Calculated properties

When a (10-10)-oriented surface of CaAgBi [P6<sub>3</sub>mc] (12.5 Å thick film) is calculated with BEEF-vdW, the work function is 4.24 eV.
When Ti<sub>Zr</sub> in Zr<sub>3</sub>Mo<sub>3</sub>N<sub>4</sub> [R32] (1 in every 12 substituted) is calculated with SevenNet-l3i5 (machine-learned potential), the substitution energy is -0.28 eV.
When a (0001)-oriented surface of Ru<sub>4</sub>Rh<sub>3</sub> [P6<sub>3</sub>/m] (8.5 Å thick film) is calculated with DFT-HSE06, the work function is 5.06 eV.
We ran DFT-HSE06 on a (10-10)-oriented surface of NaLi<sub>2</sub>LaP<sub>2</sub> [P-3m1] (11.1 Å thick film) and found that its surface energy is 1.23 J/m².
When the (101) surface of PdTl2 [I4/mcm] (8.7 Å film) is calculated with r²SCAN+SOC (remark: doubtful: it includes the strain energy of another functional's geometry), the surface energy is 0.54 J/m².
We ran r²SCAN+SOC on Mg<sub>Ti</sub> (12-fold site) in Ti<sub>5</sub>Se<sub>4</sub> [I4/m] (1 in every 15 substituted) and found that its density of states within about 0.4 eV of the Fermi level is 0.695 states/eV per atom.
We ran DFT-r2SCAN on BaCuO<sub>4</sub> [P-1] (remark: doubtful) and found that its mean electron mass is 2.43 electron masses.
When a (010)-oriented surface of Ga<sub>2</sub>NP [Cm] (3.5 Å thick film) is calculated with DFT (LDA), the theoretical smallest direct gap is 2.783 eV.
When a (11-20)-oriented surface of Sc<sub>2</sub>SbTe [P6<sub>3</sub>/mmc] (8.2 Å thick film) is calculated with HSE12s, the density of states within about 0.2 eV of the Fermi level is 0.568 states/eV per atom.
We ran PBEsol+DMFT on the (101) surface of CoCu8 [I4/mmm] (9.7 Å film) and found that its largest lasting moment of a d shell in the paramagnet is 1.443 μB, its largest instantaneous moment of a d shell is 1.728 μB and its mass enhancement of the quasiparticles is 2.706.
When MgZnSiO<sub>4</sub> [Imma] is calculated with SevenNet-0 (machine-learned potential), the energy of formation is -2.28 eV per atom.
When a (010) surface slab of CaPtGa<sub>2</sub> (about 10 Å thick, with barium in place of the outermost calcium) is calculated with HISS, the theoretical band gap is 0.00 eV.